Relaxed structures from a DFT study of CN adsorbed on Ir(211) precovered with 3.7 CHC per nm²

They can include metastable forms and reference structures, such as a clean host or a free molecule. Learned potentials proposed many of the starting structures, and made any amorphous part.

A slab (C9H4Ir72N), relaxed in rev-vdW-DF2 with the first 36 atoms held:
86
Lattice="10.5678 0 0 -2.1136 10.3543 0 0 0 25" pbc="T T F"
Ir 9.511 0.863 6
Ir 7.397 2.589 6
Ir 5.284 4.314 6
Ir 3.17 6.04 6
Ir 1.057 7.766 6
Ir -1.057 9.492 6
Ir 3.523 0 6.788
Ir 1.409 1.726 6.788
Ir -0.705 3.451 6.788
Ir 7.75 5.177 6.788
Ir 5.636 6.903 6.788
Ir 3.523 8.629 6.788
Ir 5.988 0.863 7.575
Ir 3.875 2.589 7.575
Ir 1.761 4.314 7.575
Ir -0.352 6.04 7.575
Ir 8.102 7.766 7.575
Ir 5.988 9.492 7.575
Ir 0 0 8.363
Ir 8.454 1.726 8.363
Ir 6.341 3.451 8.363
Ir 4.227 5.177 8.363
Ir 2.114 6.903 8.363
Ir 0 8.629 8.363
Ir 2.466 0.863 9.151
Ir 0.352 2.589 9.151
Ir 8.806 4.314 9.151
Ir 6.693 6.04 9.151
Ir 4.579 7.766 9.151
Ir 2.466 9.492 9.151
Ir 7.045 0 9.938
Ir 4.932 1.726 9.938
Ir 2.818 3.451 9.938
Ir 0.705 5.177 9.938
Ir -1.409 6.903 9.938
Ir 7.045 8.629 9.938
Ir 9.504 0.85 10.698
Ir 7.387 2.574 10.656
Ir 5.27 4.298 10.693
Ir 3.156 6.025 10.666
Ir 1.043 7.753 10.7
Ir -1.066 9.485 10.668
Ir 1.378 1.718 11.507
Ir 9.854 3.434 11.476
Ir 7.741 5.17 11.465
Ir 5.623 6.887 11.473
Ir 3.513 8.619 11.469
Ir 1.397 10.341 11.476
Ir 6.007 0.874 12.259
Ir 3.848 2.587 12.27
Ir 1.777 4.329 12.265
Ir -0.364 6.046 12.302
Ir 8.1 7.775 12.293
Ir 5.992 9.47 12.268
Ir 8.432 1.753 13.101
Ir 6.374 3.426 13.085
Ir 4.198 5.2 13.116
Ir 2.139 6.877 13.103
Ir -0.026 8.659 13.102
Ir -2.085 10.347 13.124
Ir 2.502 0.859 13.82
Ir 8.777 4.336 13.781
Ir 4.575 7.779 13.802
Ir 6.647 5.984 13.86
Ir 2.423 9.447 13.933
Ir 0.262 2.507 14.112
Ir 4.929 1.669 14.547
Ir 4.88 10.3 14.549
C 9.601 0.993 14.618
C 5.488 4.513 14.6
Ir 0.648 5.158 14.619
Ir -1.391 6.857 14.621
C 1.236 7.97 14.612
Ir 6.986 8.617 14.647
Ir 2.928 3.401 14.671
C 8.838 0.191 15.52
C 4.864 3.571 15.487
C 0.523 7.097 15.494
C 1.501 3.602 15.886
C 0.146 3.543 15.968
C 7.784 7.71 16.186
H 8.899 0.314 16.609
H 4.993 3.632 16.576
H 0.555 7.209 16.585
H -0.588 3.475 16.767
N 8.43 6.997 16.901

A slab (C9H4Ir72N), relaxed in rev-vdW-DF2 with the first 36 atoms held:
86
Lattice="10.5678 0 0 -2.1136 10.3543 0 0 0 25" pbc="T T F"
Ir 9.511 0.863 6
Ir 7.397 2.589 6
Ir 5.284 4.314 6
Ir 3.17 6.04 6
Ir 1.057 7.766 6
Ir -1.057 9.492 6
Ir 3.523 0 6.788
Ir 1.409 1.726 6.788
Ir -0.705 3.451 6.788
Ir 7.75 5.177 6.788
Ir 5.636 6.903 6.788
Ir 3.523 8.629 6.788
Ir 5.988 0.863 7.575
Ir 3.875 2.589 7.575
Ir 1.761 4.314 7.575
Ir -0.352 6.04 7.575
Ir 8.102 7.766 7.575
Ir 5.988 9.492 7.575
Ir 0 0 8.363
Ir 8.454 1.726 8.363
Ir 6.341 3.451 8.363
Ir 4.227 5.177 8.363
Ir 2.114 6.903 8.363
Ir 0 8.629 8.363
Ir 2.466 0.863 9.151
Ir 0.352 2.589 9.151
Ir 8.806 4.314 9.151
Ir 6.693 6.04 9.151
Ir 4.579 7.766 9.151
Ir 2.466 9.492 9.151
Ir 7.045 0 9.938
Ir 4.932 1.726 9.938
Ir 2.818 3.451 9.938
Ir 0.705 5.177 9.938
Ir -1.409 6.903 9.938
Ir 7.045 8.629 9.938
Ir 9.505 0.859 10.672
Ir 7.379 2.564 10.666
Ir 5.283 4.306 10.674
Ir 3.168 6.038 10.669
Ir 1.037 7.74 10.659
Ir -1.057 9.488 10.668
Ir 1.406 1.714 11.494
Ir 9.846 3.426 11.483
Ir 7.733 5.156 11.481
Ir 5.629 6.894 11.492
Ir 3.51 8.614 11.476
Ir 1.399 10.339 11.476
Ir 1.77 4.294 12.249
Ir 8.085 7.767 12.248
Ir 5.994 0.874 12.289
Ir 3.866 2.575 12.28
Ir -0.34 6.052 12.269
Ir 5.974 9.478 12.292
Ir 0.012 0 13.127
Ir 8.428 1.732 13.09
Ir 6.359 3.423 13.092
Ir 4.232 5.182 13.127
Ir 2.091 6.915 13.08
Ir 0.02 8.604 13.081
Ir 8.827 4.335 13.824
Ir 2.472 9.489 13.786
Ir 2.47 0.796 13.931
Ir 0.291 2.59 13.939
Ir 6.712 5.975 13.941
Ir 4.516 7.751 13.936
Ir 0.69 5.121 14.546
Ir 9.116 6.87 14.545
C 9.643 1.133 14.623
Ir 4.867 1.727 14.646
C 5.526 4.49 14.624
C 3.275 6.317 14.628
C -0.797 9.647 14.631
Ir 4.963 10.265 14.623
Ir 2.827 3.482 14.661
Ir 7.092 8.633 14.668
C 8.948 0.23 15.502
C 4.78 3.639 15.518
C 2.523 5.442 15.498
C -1.503 8.733 15.5
C 5.671 0.802 16.175
H 8.976 0.348 16.595
H 4.876 3.749 16.606
H 2.57 5.566 16.59
H -1.388 8.799 16.592
N 6.293 0.066 16.886

A slab (C9H4Ir72N), relaxed in rev-vdW-DF2 with the first 36 atoms held:
86
Lattice="10.5678 0 0 -2.1136 10.3543 0 0 0 25" pbc="T T F"
Ir 9.511 0.863 6
Ir 7.397 2.589 6
Ir 5.284 4.314 6
Ir 3.17 6.04 6
Ir 1.057 7.766 6
Ir -1.057 9.492 6
Ir 3.523 0 6.788
Ir 1.409 1.726 6.788
Ir -0.705 3.451 6.788
Ir 7.75 5.177 6.788
Ir 5.636 6.903 6.788
Ir 3.523 8.629 6.788
Ir 5.988 0.863 7.575
Ir 3.875 2.589 7.575
Ir 1.761 4.314 7.575
Ir -0.352 6.04 7.575
Ir 8.102 7.766 7.575
Ir 5.988 9.492 7.575
Ir 0 0 8.363
Ir 8.454 1.726 8.363
Ir 6.341 3.451 8.363
Ir 4.227 5.177 8.363
Ir 2.114 6.903 8.363
Ir 0 8.629 8.363
Ir 2.466 0.863 9.151
Ir 0.352 2.589 9.151
Ir 8.806 4.314 9.151
Ir 6.693 6.04 9.151
Ir 4.579 7.766 9.151
Ir 2.466 9.492 9.151
Ir 7.045 0 9.938
Ir 4.932 1.726 9.938
Ir 2.818 3.451 9.938
Ir 0.705 5.177 9.938
Ir -1.409 6.903 9.938
Ir 7.045 8.629 9.938
Ir 9.496 0.849 10.676
Ir 7.381 2.575 10.669
Ir 5.279 4.321 10.685
Ir 3.157 6.032 10.676
Ir 1.052 7.741 10.685
Ir -1.058 9.478 10.674
Ir 1.406 1.708 11.478
Ir 9.851 3.436 11.479
Ir 7.739 5.165 11.483
Ir 5.631 6.901 11.479
Ir 3.501 8.611 11.491
Ir 1.409 10.325 11.494
Ir 5.996 0.89 12.251
Ir 3.874 2.585 12.252
Ir 1.779 4.315 12.287
Ir -0.35 6.045 12.283
Ir 8.096 7.751 12.286
Ir 5.994 9.491 12.282
Ir 0.004 0.022 13.117
Ir 8.415 1.739 13.095
Ir 6.369 3.432 13.135
Ir 4.21 5.207 13.114
Ir 2.121 6.883 13.083
Ir 0.006 8.591 13.093
Ir 8.815 4.323 13.8
Ir 4.579 7.766 13.792
Ir 2.46 0.819 13.921
Ir 0.306 2.604 13.934
Ir 6.652 6.008 13.907
Ir 2.44 9.393 13.873
Ir 2.809 3.371 14.539
C 9.644 1.168 14.621
C 5.442 4.542 14.619
Ir 0.752 5.087 14.575
C -0.816 9.684 14.608
Ir 4.909 1.744 14.675
Ir 9.087 6.927 14.665
Ir 7.079 8.687 14.673
Ir 4.957 10.344 14.662
C 8.944 0.275 15.521
C 4.677 3.689 15.494
C -1.548 8.841 15.52
C 2.997 10.102 15.563
C -0.404 6.159 16.1
C 5.813 0.67 16.274
H 9.049 0.401 16.608
H 4.695 3.84 16.582
H -1.433 8.96 16.605
N 0.454 5.582 16.729
H 6.019 0.904 17.316

A slab (C9H4Ir72N), relaxed in rev-vdW-DF2 with the first 36 atoms held:
86
Lattice="10.5678 0 0 -2.1136 10.3543 0 0 0 25" pbc="T T F"
Ir 9.511 0.863 6
Ir 7.397 2.589 6
Ir 5.284 4.314 6
Ir 3.17 6.04 6
Ir 1.057 7.766 6
Ir -1.057 9.492 6
Ir 3.523 0 6.788
Ir 1.409 1.726 6.788
Ir -0.705 3.451 6.788
Ir 7.75 5.177 6.788
Ir 5.636 6.903 6.788
Ir 3.523 8.629 6.788
Ir 5.988 0.863 7.575
Ir 3.875 2.589 7.575
Ir 1.761 4.314 7.575
Ir -0.352 6.04 7.575
Ir 8.102 7.766 7.575
Ir 5.988 9.492 7.575
Ir 0 0 8.363
Ir 8.454 1.726 8.363
Ir 6.341 3.451 8.363
Ir 4.227 5.177 8.363
Ir 2.114 6.903 8.363
Ir 0 8.629 8.363
Ir 2.466 0.863 9.151
Ir 0.352 2.589 9.151
Ir 8.806 4.314 9.151
Ir 6.693 6.04 9.151
Ir 4.579 7.766 9.151
Ir 2.466 9.492 9.151
Ir 7.045 0 9.938
Ir 4.932 1.726 9.938
Ir 2.818 3.451 9.938
Ir 0.705 5.177 9.938
Ir -1.409 6.903 9.938
Ir 7.045 8.629 9.938
Ir 9.51 0.86 10.686
Ir 7.393 2.572 10.656
Ir 5.278 4.295 10.673
Ir 3.165 6.037 10.66
Ir 1.035 7.752 10.678
Ir -1.068 9.483 10.665
Ir 1.397 1.713 11.484
Ir 9.858 3.442 11.478
Ir 7.737 5.161 11.48
Ir 5.629 6.885 11.489
Ir 3.51 8.612 11.488
Ir 1.393 10.331 11.484
Ir 3.869 2.588 12.246
Ir 6.012 0.858 12.265
Ir 1.748 4.301 12.264
Ir -0.369 6.046 12.297
Ir 8.083 7.775 12.295
Ir 5.987 9.47 12.26
Ir 8.439 1.753 13.103
Ir 6.375 3.416 13.078
Ir 4.221 5.16 13.11
Ir 2.113 6.897 13.107
Ir -0.036 8.647 13.086
Ir -2.084 10.337 13.123
Ir 2.476 0.893 13.811
Ir 8.836 4.313 13.808
Ir 0.318 2.535 13.916
Ir 6.693 5.953 13.89
Ir 2.403 9.495 13.948
Ir 4.554 7.745 13.952
Ir 4.89 1.689 14.542
Ir 4.89 10.294 14.544
C 9.662 1.071 14.619
C 5.544 4.453 14.618
C 3.372 6.269 14.629
Ir -1.387 6.827 14.621
C 1.177 8.049 14.621
Ir 6.977 8.627 14.646
Ir 2.855 3.468 14.669
Ir 0.75 5.195 14.675
C 8.875 0.241 15.486
C 4.839 3.548 15.497
C 2.655 5.377 15.53
C 0.48 7.148 15.498
C 7.798 7.738 16.184
H 8.912 0.361 16.577
H 4.962 3.619 16.588
H 2.759 5.5 16.619
H 0.503 7.27 16.59
N 8.435 7.023 16.904

A slab (C9H4Ir72N), relaxed in rev-vdW-DF2 with the first 36 atoms held:
86
Lattice="10.5678 0 0 -2.1136 10.3543 0 0 0 25" pbc="T T F"
Ir 9.511 0.863 6
Ir 7.397 2.589 6
Ir 5.284 4.314 6
Ir 3.17 6.04 6
Ir 1.057 7.766 6
Ir -1.057 9.492 6
Ir 3.523 0 6.788
Ir 1.409 1.726 6.788
Ir -0.705 3.451 6.788
Ir 7.75 5.177 6.788
Ir 5.636 6.903 6.788
Ir 3.523 8.629 6.788
Ir 5.988 0.863 7.575
Ir 3.875 2.589 7.575
Ir 1.761 4.314 7.575
Ir -0.352 6.04 7.575
Ir 8.102 7.766 7.575
Ir 5.988 9.492 7.575
Ir 0 0 8.363
Ir 8.454 1.726 8.363
Ir 6.341 3.451 8.363
Ir 4.227 5.177 8.363
Ir 2.114 6.903 8.363
Ir 0 8.629 8.363
Ir 2.466 0.863 9.151
Ir 0.352 2.589 9.151
Ir 8.806 4.314 9.151
Ir 6.693 6.04 9.151
Ir 4.579 7.766 9.151
Ir 2.466 9.492 9.151
Ir 7.045 0 9.938
Ir 4.932 1.726 9.938
Ir 2.818 3.451 9.938
Ir 0.705 5.177 9.938
Ir -1.409 6.903 9.938
Ir 7.045 8.629 9.938
Ir 9.517 0.861 10.685
Ir 7.386 2.57 10.671
Ir 5.275 4.297 10.68
Ir 3.161 6.042 10.668
Ir 1.03 7.754 10.684
Ir -1.059 9.477 10.679
Ir 1.41 1.715 11.478
Ir 9.85 3.43 11.484
Ir 7.734 5.16 11.479
Ir 5.619 6.895 11.489
Ir 3.498 8.622 11.494
Ir 1.4 10.334 11.487
Ir 6.012 0.876 12.254
Ir 3.875 2.589 12.281
Ir 1.763 4.304 12.254
Ir -0.347 6.054 12.276
Ir 8.093 7.785 12.274
Ir 5.986 9.484 12.257
Ir 8.426 1.742 13.128
Ir 6.36 3.417 13.1
Ir 4.243 5.186 13.13
Ir 2.083 6.909 13.082
Ir -0.018 8.638 13.083
Ir -2.081 10.338 13.111
Ir 2.465 0.862 13.791
Ir 8.832 4.346 13.819
Ir 0.323 2.546 13.928
Ir 4.535 7.745 13.934
Ir 2.378 9.449 13.868
Ir 6.725 5.991 13.953
Ir 0.706 5.092 14.538
Ir 6.969 8.596 14.538
C 9.702 1.058 14.611
C 5.547 4.5 14.63
C 3.279 6.317 14.619
Ir 9.135 6.87 14.564
Ir 4.911 1.752 14.665
Ir 2.852 3.503 14.678
Ir 4.958 10.334 14.682
C 9.026 0.142 15.495
C 4.805 3.644 15.531
C 2.529 5.457 15.504
C 2.951 10.14 15.559
C 5.836 0.646 16.278
C -0.948 7.575 16.318
H 9.191 0.179 16.581
H 4.904 3.769 16.619
H 2.547 5.61 16.593
H 6.017 0.892 17.322
N -0.642 8.028 17.36

A slab (C8H4Ir72), relaxed in rev-vdW-DF2 with the first 36 atoms held:
84
Lattice="10.5678 0 0 -2.1136 10.3543 0 0 0 25" pbc="T T F"
Ir 9.511 0.863 6
Ir 7.397 2.589 6
Ir 5.284 4.314 6
Ir 3.17 6.04 6
Ir 1.057 7.766 6
Ir -1.057 9.492 6
Ir 3.523 0 6.788
Ir 1.409 1.726 6.788
Ir -0.705 3.451 6.788
Ir 7.75 5.177 6.788
Ir 5.636 6.903 6.788
Ir 3.523 8.629 6.788
Ir 5.988 0.863 7.575
Ir 3.875 2.589 7.575
Ir 1.761 4.314 7.575
Ir -0.352 6.04 7.575
Ir 8.102 7.766 7.575
Ir 5.988 9.492 7.575
Ir 0 0 8.363
Ir 8.454 1.726 8.363
Ir 6.341 3.451 8.363
Ir 4.227 5.177 8.363
Ir 2.114 6.903 8.363
Ir 0 8.629 8.363
Ir 2.466 0.863 9.151
Ir 0.352 2.589 9.151
Ir 8.806 4.314 9.151
Ir 6.693 6.04 9.151
Ir 4.579 7.766 9.151
Ir 2.466 9.492 9.151
Ir 7.045 0 9.938
Ir 4.932 1.726 9.938
Ir 2.818 3.451 9.938
Ir 0.705 5.177 9.938
Ir -1.409 6.903 9.938
Ir 7.045 8.629 9.938
Ir 9.507 0.863 10.672
Ir 7.376 2.562 10.662
Ir 5.285 4.31 10.672
Ir 3.166 6.04 10.672
Ir 1.036 7.74 10.662
Ir -1.055 9.487 10.672
Ir 1.4 1.714 11.496
Ir 9.847 3.431 11.48
Ir 7.733 5.156 11.48
Ir 5.627 6.891 11.496
Ir 3.506 8.608 11.48
Ir 1.392 10.333 11.479
Ir 3.857 2.586 12.248
Ir 1.762 4.296 12.248
Ir 8.084 7.763 12.248
Ir 5.99 9.473 12.248
Ir 5.999 0.876 12.277
Ir -0.341 6.053 12.277
Ir 0.002 0.003 13.14
Ir 8.428 1.74 13.085
Ir 6.359 3.429 13.085
Ir 4.229 5.18 13.14
Ir 2.087 6.916 13.085
Ir 0.018 8.606 13.085
Ir 8.828 4.34 13.826
Ir 2.487 9.517 13.825
Ir 2.477 0.795 13.947
Ir 0.284 2.585 13.947
Ir 6.703 5.972 13.947
Ir 4.511 7.763 13.947
C 9.614 1.135 14.63
Ir 4.874 1.702 14.55
C 5.529 4.47 14.63
Ir 0.693 5.116 14.55
C 3.273 6.312 14.63
Ir 9.101 6.88 14.55
C -0.811 9.647 14.63
Ir 4.92 10.293 14.55
Ir 2.83 3.466 14.665
Ir 7.057 8.643 14.665
C 8.871 0.254 15.503
C 4.815 3.566 15.503
C 2.53 5.431 15.504
C -1.526 8.743 15.503
H 8.919 0.376 16.595
H 4.924 3.64 16.595
H 2.58 5.553 16.596
H -1.417 8.816 16.596
